- Ba(BF4)F (Pmn2_1): an optimally tuned hybrid (PBE-based) tuned percentage of short-range HF exchange 42.1 %, Wannier spread Ω of the orbital used for tuning 0.97 Å²
- KBi5S8 (Cm): an optimally tuned hybrid (PBE-based) tuned percentage of short-range HF exchange 19.8 %, Wannier spread Ω of the orbital used for tuning 3.24 Å²
- scandium tellurate (P321): an optimally tuned hybrid (PBE-based) tuned percentage of short-range HF exchange 26.2 %, Wannier spread Ω of the orbital used for tuning 1.37 Å²
- silver tetrathioarsenate (Pmn2_1): an optimally tuned hybrid (PBE-based) tuned percentage of short-range HF exchange 24.4 %, Wannier spread Ω of the orbital used for tuning 2.09 Å²
- SrBi2O6 (P-31m): an optimally tuned hybrid (PBE-based) tuned percentage of short-range HF exchange 19.8 %, Wannier spread Ω of the orbital used for tuning 0.96 Å²
- chalcopyrite magnesium silicon arsenide: an optimally tuned hybrid (PBE-based) tuned percentage of short-range HF exchange 28.9 %, Wannier spread Ω of the orbital used for tuning 3.28 Å²
- CdSc2O4 (Fd-3m): an optimally tuned hybrid (PBE-based) tuned percentage of short-range HF exchange 26.1 %, Wannier spread Ω of the orbital used for tuning 1.19 Å²
- aeschynite-type calcium metatantalate: an optimally tuned hybrid (PBE-based) tuned percentage of short-range HF exchange 24.7 %, Wannier spread Ω of the orbital used for tuning 1.10 Å²
- Cu2MgSiSe2S2 (C2): an optimally tuned hybrid (PBE-based) tuned percentage of short-range HF exchange 25.7 %, Wannier spread Ω of the orbital used for tuning 3.57 Å²
- chalcopyrite BeSnP2: an optimally tuned hybrid (PBE-based) tuned percentage of short-range HF exchange 21.6 %, Wannier spread Ω of the orbital used for tuning 7.69 Å²
- cubic antiperovskite Mg3SbN: an optimally tuned hybrid (PBE-based) tuned percentage of short-range HF exchange 27.9 %, Wannier spread Ω of the orbital used for tuning 3.37 Å²
- Ag2ZnSiTe4 (I-4): an optimally tuned hybrid (PBE-based) tuned percentage of short-range HF exchange 31.9 %, Wannier spread Ω of the orbital used for tuning 3.14 Å²
- AgGa5S8 (P-42m): an optimally tuned hybrid (PBE-based) tuned percentage of short-range HF exchange 30.0 %, Wannier spread Ω of the orbital used for tuning 2.03 Å²
- ordered ZnTe0.25S0.75 (R3m): an optimally tuned hybrid (PBE-based) tuned percentage of short-range HF exchange 34.3 %, Wannier spread Ω of the orbital used for tuning 3.59 Å²
- rubidium hexafluoroantimonate (R-3): an optimally tuned hybrid (PBE-based) tuned percentage of short-range HF exchange 41.8 %, Wannier spread Ω of the orbital used for tuning 0.99 Å²
- CuHgSI (Pna2_1): an optimally tuned hybrid (PBE-based) tuned percentage of short-range HF exchange 26.9 %, Wannier spread Ω of the orbital used for tuning 0.69 Å²
- Y4N2S3 (C2/m): an optimally tuned hybrid (PBE-based) tuned percentage of short-range HF exchange 16.3 %, Wannier spread Ω of the orbital used for tuning 2.16 Å²